Simulation summary

Q: What does LDA (VWN) give for Y2TiIn2 [Immm] (on the lattice of Y2ScIn2)?
A: The net magnetization is 0.29 μ_B/atom.

Task: estimate the r2SCAN result for La3YB4S12 [Pm, monoclinic].
Answer: theoretical density 3.289 g/cc, ⟨d_NN⟩ 2.073 angstrom, a 6.098 angstrom, b lattice parameter 10.04 angstrom, lattice parameter c 7.696 angstrom and β (conventional cell) 90.25 deg

Q: What does HSE06 give for Na2YAgI5Br [P1]?
A: The Voigt–Reuss–Hill shear modulus is 4.51 GPa, the E_Hill is 11.90 GPa, the highest Γ-point phonon frequency of the simulation cell is 188.1 1/cm, the Poisson's ratio ν_H in the Hill approximation is 0.319, the longitudinal sound speed in the polycrystalline material is 2.041 km/s and the transverse elastic wave velocity in the polycrystal is 1.052 km/s.

Q: What does GAM give for TaNi2Al3 [P4/mmm, tetragonal] (remark: without LO-TO splitting)?
A: The highest-frequency Γ mode without LO–TO splitting is 352 1/cm.

Q: What does HSE06+D3 give for N (elemental nitrogen) [P42/mnm, tetragonal] (at 1 gigapascals) (remark: doubtful: two programs disagree under rVV10)?
A: The a is 3.773 angstrom, the shortest N nearest-neighbour distance is 1.101 angstrom, the longest center-to-vertex distance in the N coordination polyhedron is 1.101 angstrom and the change in cell volume is -14.05 %.

Q: What does PBEsol give for NbTa2Mo3 [Amm2, orthorhombic]?
A: The ΔH_f is -0.11 eV atom⁻¹.

Q: What does SevenNet-0 (machine-learned potential) give for BaScPt2Zn [I-4m2]?
A: The lowest q = 0 optical phonon frequency ν_opt (minus sign if imaginary) is 64.08 1/cm.

Q: What does LDA give for CaMgS2 [P4/mmm, tetragonal]?
A: The second-order elastic constant C13 is 31.36 GPa, the second-order elastic constant C33 is 158.1 GPa, the second-order elastic constant C44 is 39.94 GPa, the Poisson's ratio ν_H in the Hill approximation is 0.229, the longitudinal sound speed in the polycrystalline material is 7.112 km/s and the transverse elastic wave velocity in the polycrystal is 4.214 km/s.